Computed values

* Sr2PtAuN in P4/mmm, neutral Au vacancy, 30-atom cell, from the pure elements: vdW-DF3-opt1 (remark: doubtful: it includes the strain energy of another functional's geometry) defect formation enthalpy ΔH_f 1.35 eV
* CrPt3 in I4/mmm, neutral O interstitial, 32-atom cell, Cr-rich: r²SCAN (remark: doubtful: it includes the strain energy of another functional's geometry) defect formation enthalpy ΔH_f 1.74 eV
* Ta2TiC3 in P-3m1, neutral Ti vacancy, 48-atom cell, from the pure elements: HSE06 (remark: doubtful: it includes the strain energy of another functional's geometry) defect formation enthalpy ΔH_f 7.79 eV
* Ca₂Zn₆Si₃ in P31m, No. 157, neutral Ca vacancy (V_Ca), 33-atom cell, from the pure elements: PET-OMAD-S (machine-learned potential) defect formation enthalpy ΔH_f 2.88 eV
* Zr4N3 in C2/m, neutral N vacancy (site 2 of 2), 42-atom cell, Zr-rich: PET-OMAD-S (machine-learned potential) defect formation enthalpy ΔH_f -0.06 eV
* TiVCrMn in F-43m, neutral Cr-on-V antisite, 32-atom cell, from the pure elements: MACE-MPA-0 (machine-learned potential) defect formation enthalpy ΔH_f 0.32 eV
* NaBiHf₂O₆ in C2/m, No. 12, neutral Na on the Hf site (Na_Hf), 30-atom cell, from the pure elements: LDA (remark: doubtful: it includes the strain energy of another functional's geometry) defect formation enthalpy ΔH_f 8.04 eV
* ZnAl2Se4 in P-42m, neutral Se interstitial, 56-atom cell, from the pure elements: r²SCAN defect formation enthalpy ΔH_f 2.41 eV
* Sr₃Zn₂Sn₂ in Immm, No. 71, neutral native Sn interstitial (Snᵢ), 35-atom cell, from the pure elements: MS0 (remark: doubtful: it includes the strain energy of another functional's geometry) defect formation enthalpy ΔH_f 0.34 eV
* ZrIn3 in I4/mmm, neutral In vacancy (site 1 of 2), 36-atom cell, In-rich: SevenNet-l3i5 (machine-learned potential) defect formation enthalpy ΔH_f 0.76 eV
* ScSbSe₂Te in P1, No. 1, neutral native Se interstitial (Seᵢ), 40-atom cell, from the pure elements: LDA (remark: doubtful: it includes the strain energy of another functional's geometry) defect formation enthalpy ΔH_f 0.66 eV
* Hf2PdNiSi4 in Pm, neutral Ni-on-Pd antisite, 32-atom cell, from the pure elements: PBEsol defect formation enthalpy ΔH_f 0.22 eV
* InGeGaTe₃ in P3m1, No. 156, neutral native Te interstitial (Teᵢ), 24-atom cell, from the pure elements: PBEsol (remark: doubtful) defect formation enthalpy ΔH_f 2.46 eV
* HgTeSe₂ in C2/m, No. 12, neutral Te on the Hg site (Te_Hg), 36-atom cell, from the pure elements: optB88-vdW (remark: doubtful) defect formation enthalpy ΔH_f 0.92 eV
* Rh₂AgZn₃ in Cmmm, No. 65, neutral Ag on the Zn site (Ag_Zn) (14-fold site), 24-atom cell, from the pure elements: LDA (remark: doubtful: it includes the strain energy of another functional's geometry) defect formation enthalpy ΔH_f 1.06 eV
* ordered Ta₀.₅Nb₀.₅Ru₂Co in P4/mmm, No. 123, neutral Ru vacancy (V_Ru), 32-atom cell, from the pure elements: r2SCAN+SOC (remark: doubtful: it includes the strain energy of another functional's geometry) defect formation enthalpy ΔH_f 2.38 eV
* TaWMoP₃ in Pmm2, No. 25, neutral W on the Ta site (W_Ta) (site 1 of 2), 48-atom cell, from the pure elements: r²SCAN defect formation enthalpy ΔH_f 1.23 eV
* CaLa6Te8 in I4/mmm, neutral Ca-on-La antisite, 30-atom cell, from the pure elements: r²SCAN defect formation enthalpy ΔH_f 0.02 eV
* Hf₂ZrRhAu₂Al₃ in Amm2, No. 38, neutral Hf on the Al site (Hf_Al) (site 2 of 2), 36-atom cell, from the pure elements: r2SCAN+SOC (remark: doubtful: it includes the strain energy of another functional's geometry) defect formation enthalpy ΔH_f 1.33 eV
* CrIr₂Rh in Amm2, No. 38, neutral Cr vacancy (V_Cr) (site 1 of 2), 32-atom cell, from the pure elements: r²SCAN defect formation enthalpy ΔH_f 2.46 eV
* RuI3 in P63/mcm, neutral O interstitial, 24-atom cell, I-rich: MACE-MPA-0 (machine-learned potential) (remark: doubtful: it includes the strain energy of another functional's geometry) defect formation enthalpy ΔH_f 0.12 eV
* ordered Cs₁.₅Rb₀.₅CdPb in Pm, No. 6, neutral Pb on the Cd site (Pb_Cd), 32-atom cell, from the pure elements: r2SCAN+rVV10 defect formation enthalpy ΔH_f 0.29 eV
* La3PSe2 in Immm, neutral P-on-Se antisite, 30-atom cell, from the pure elements: PBEsol defect formation enthalpy ΔH_f 0.79 eV
* Fe₂P₂O₇ (iron(II) diphosphate) in P2₁/c, No. 14, neutral Cu interstitial (Cuᵢ), 44-atom cell, from the pure elements: r2SCAN+rVV10 defect formation enthalpy ΔH_f 3.58 eV
* Hg7ZnSe3Te5 in Cm, neutral Hg vacancy (site 4 of 7), 48-atom cell, from the pure elements: BEEF-vdW (remark: doubtful: it includes the strain energy of another functional's geometry) defect formation enthalpy ΔH_f 0.47 eV
* KB2SbO6 in R-3, neutral Li interstitial, 40-atom cell, from the pure elements: PBEsol defect formation enthalpy ΔH_f -0.28 eV
* YPd₄Zn₈ in C2/m, No. 12, neutral Pd vacancy (V_Pd) (site 2 of 2), 26-atom cell, from the pure elements: r2SCAN+rVV10 defect formation enthalpy ΔH_f 2.01 eV
* Ga₅AlPSb₅ in P1, No. 1, neutral Al on the Sb site (Al_Sb) (site 3 of 5), 24-atom cell, from the pure elements: rVV10 (remark: doubtful: it includes the strain energy of another functional's geometry) defect formation enthalpy ΔH_f 1.20 eV
* In6P2As3Sb in P2/m, neutral As vacancy (site 1 of 2), 24-atom cell, from the pure elements: LDA (remark: doubtful: it includes the strain energy of another functional's geometry) defect formation enthalpy ΔH_f 0.76 eV
* LiH₂AsOF₆ in Imma, No. 74, neutral F vacancy (V_F) (site 1 of 2), 44-atom cell, from the pure elements: HSE06 (remark: doubtful: it includes the strain energy of another functional's geometry) defect formation enthalpy ΔH_f 4.12 eV
* Mg5RhAg in P4/mmm, neutral Ag interstitial, 28-atom cell, from the pure elements: PBEsol defect formation enthalpy ΔH_f -0.82 eV
* In₃Ga₃AlSb₇ in P1, No. 1, neutral Al on the In site (Al_In) (site 1 of 3), 28-atom cell, from the pure elements: MS-PBEl (remark: doubtful: it includes the strain energy of another functional's geometry) defect formation enthalpy ΔH_f -0.20 eV